{"formula": "OH-terminated amorphous SiO2 (4.1 OH nm⁻²)", "case": "reaction O-H* + Ru(EtCp)(NC4H4) → O-Ru(EtCp)* + pyrrole (Ru(EtCp)(NC4H4) = (ethylcyclopentadienyl)(pyrrolyl)ruthenium), 1.45 nm² supercell", "xc": "optB88-vdW//r2SCAN+rVV10", "remark": "not checked against measurements; one patch of a glass that a learned potential made; the slab has a lower form", "reaction energy to the adsorbed products, relative to the separated reactants [eV]": -1.07, "energy of the separated products relative to the separated reactants [eV]": 0.37, "overall energy change from isolated reactants to isolated products (with annealing of the surface) [eV]": 0.20, "by-product desorption energy [eV]": 1.45}
{"formula": "Al-N hydrolysis step in acidic wet etching of AlN (modeled by the Al(OH)2(H2O)-NHAl(OH)2(H2O) cluster) with aqueous H3O⁺", "case": "3 additional explicit water molecules, 1 M etchant, hydrolysis", "xc": "PBE0-D3(BJ)/SMD//B3LYP-D4", "remark": "this method missed its lab check; the change with temperature is unreliable; the metal has fewer neighbors than in many solids, so may react far more easily than its film; the metal may hold too few waters; ωB97M-V's barriers on metals are below measured ones; forms with a further bridge, which can be much lower, were left out", "log₁₀(k_TST/s⁻¹) per bond (80 °C, [etchant] = 1 M)": 4.5, "log₁₀(k_TST/s⁻¹) per bond (160 °C, [etchant] = 1 M)": 5.8}
{"formula": "P42/nmc-phase Hf0.5Zr0.5O2 (tetragonal)", "case": "on a (101) polar-phase template at +2% epitaxial strain, in its own energetically favored orientation, one Hf16Zr16O64 quasirandom configuration", "xc": "HSE06 on r2SCAN+rVV10 geometries", "remark": "not checked against measurements; the tetragonal cell is distorted, and is tetragonal only on average", "calculated bandgap [eV]": 6.0}
{"formula": "aminated monoclinic HfO2(001), with 3.8 bridging NH2 and 3.8 bridging OH per nm²", "case": "etch step *Hf + *NH2 + HCl(g) → *Hf-Cl + NH3(g) (HCl turning NH2 into NH3), 1.06 nm² surface cell", "xc": "r2SCAN+rVV10", "remark": "not checked against measurements; no saddle was found; the barrier from the intact adsorbed state is unknown; the surface is metastable, as it has a lower form", "transition-state energy relative to the initial state of the path [eV]": 0.00}